DFT results

one-shot HSE06 on r2SCAN+rVV10 orbitals and geometries run on free-standing Hf0.5Zr0.5O2 slab (parent phase: polar orthorhombic Pca21, orientation: (111), cation layers: 5), P ∥ c, alternating Hf/Zr planes, 5 H2O(ads)/45 Å² on each face (remark: this method missed its lab check; some molecules are loosely bound and turn easily; sensitive to the arrangement of H; the k-mesh can miss a band edge) finished: depth of the bulk valence band maximum below the vacuum level of the positive polar face = 5.35 eV, ionization energy (IE) from the bulk VBM at the face with negative polarization charge = 7.96 eV
HSE06 ΔSCF on r2SCAN+rVV10 geometries run on 4H-SiC(0001), with one H on each top Si atom, O atom (in H3O4Ru; bonded to H and Ru, and to Si of the surface; O-Ru 2.14 Å, O-surface Si 1.76 Å; one of 2 alike) of reacted RuO4 (split into ORu (on C and Si) and 3 × OH (with H from the slab, on Si)), coverage 1.02 per nm² (remark: its lab check passed, but had no case like this; other products may be lower) finished: O 1s core ionization energy (relative to the vacuum level of the surface with no adsorbate, calibrated using one experimental peak) = 536.91 eV
RPBE//r2SCAN+rVV10 run on bare NiSi(010), in the setting Pnma, whose b is the shortest axis, reaction SiMe3(NMe2) → SiMe3* + NMe2* (SiMe3(NMe2) = (dimethylamino)trimethylsilane), 1.13 nm² cell (remark: r2SCAN+rVV10 missed its lab check on barriers; the slab has a lower form) finished: surface reaction barrier starting from the adsorbed state = 1.08 eV, transition-state energy relative to the separated reactants = 1.38 eV
harmonic transition-state theory on RPBE//rev-vdW-DF2 run on fragmentation of surface-bound Ni(CH3CH(CH3)NC(CH2)NCH(CH3)CH3) into adsorbed atomic nickel and adsorbed CH3CH(CH3)NC(CH2)NCH(CH3)CH3 on the silicon-terminated NiSi2(111) facet (remark: no saddle was found on the path) finished: 200 °C forward rate constant, log10(k/s⁻¹) = 13.0, 300 °C forward rate constant, log10(k/s⁻¹) = 13.1, 400 °C forward rate constant, log10(k/s⁻¹) = 13.1, log10 of the reverse rate constant in s⁻¹ at 300 °C, per site at unit coverages = 12.4